r²SCAN (CP2K, on a learned potential's structure, mesh: 2, spin orbit: False) run on As hopping along Si²⁺-NH(for O)-Si⁴⁺ at a rough Si(001)/SiO2 interface (across 6: Si-O-Si 132°) finished: migration barrier height ΔEm = 1.80 eV
ωB97M-V (PySCF, def2-TZVPD) run on H3Si-SnH3 bond activation by insertion of SiHF finished: insertion TS energy relative to isolated reactants = 8.97 kJ/mol